First-principles data

* Ca2SnBr6 in P-3m1: r²SCAN+rVV10 E_form -1.79 eV/atom
* Mn2AcGe2 in I4/mmm: r2SCAN meta-GGA E_form -0.61 eV/atom
* Co2Ni3Zn4Se9 in C2: r2SCAN meta-GGA E_form -0.50 eV/atom
* Al4Cd2Nb3Zr5 in Pm: r2SCAN meta-GGA E_form -0.31 eV/atom
* Be2Co3Si in P-3m1: r2SCAN meta-GGA E_form -0.43 eV/atom
* Mo2KBr7 in Pmmn: r²SCAN+rVV10 E_form -0.93 eV/atom
* RbGeO5P in Pna2_1: r2SCAN meta-GGA E_form -2.21 eV/atom
* Al2Sr3As3P in C2: r²SCAN+rVV10 E_form -1.18 eV/atom